Computed values

Within DFT (PBEsol), the (1 1 0) surface plane of ScRuIn [I4mm, tetragonal] (7.1 Å film) is found to have a work function Φ of 4.2 eV.
The (1 0 1) surface plane of La3Zn2 [I4/mmm, tetragonal] (11.0 Å film) was studied in HISS, where its work function Φ equals 3.1 eV.
A sheet of Ta2CSb2 [R-3m] (3 layers) was studied in DFT-LDA (remark: doubtful), where its work function Φ equals 4.7 eV.
Within HSE06 hybrid DFT, the (10-10) surface of LaScCu4 [P6/mmm] (7.3 Å film) is found to have a work function Φ of 3.7 eV.
Within r²SCAN+D3(BJ)-ATM, the (10-10) surface plane of Ti2Al [P-62m, hexagonal] (4.3 Å film) is found to have a work function Φ of 3.4 eV.
Within vdW-DF2, the (11-20) surface plane of Ru2Rh2Co3 [R3m, rhombohedral] (5.2 Å film) is found to have a work function Φ of 5.0 eV.
The (11-20) surface plane of Ti4GaC2As [P-6m2, hexagonal] (7.7 Å film) was studied in HSE06 hybrid DFT, where its work function Φ equals 3.7 eV.
The (001) surface of ZrGe [Pnma] (13.4 Å film) was studied in HSEsol, where its work function Φ equals 3.8 eV.
Within r2SCAN meta-GGA, the (1 0 0) surface plane of B19 TiPd [Pmma, orthorhombic] (6.8 Å film) (remark: doubtful) is found to have a work function Φ of 4.0 eV.
The (10-10) surface plane of WCo [P63/mmc, hexagonal] (12.4 Å film) was studied in DFT (PBEsol), where its work function Φ equals 4.8 eV.
The (11-20) surface plane of NbV2C2 [R-3m, rhombohedral] (9.0 Å film) was studied in HSE03, where its work function Φ equals 3.6 eV.
The (1 0 0) surface plane of Zr2InAl [I-4m2, tetragonal] (4.1 Å film) was studied in r²SCAN+D3(BJ)-ATM, where its work function Φ equals 3.8 eV.